First-principles data

## Ca$_{2}$MgPt$_{4}$Al$_{3}$ (P$\bar{4}$m2, no. 115)
DFT-r2SCAN results
V/N: 18.9 A^3/atom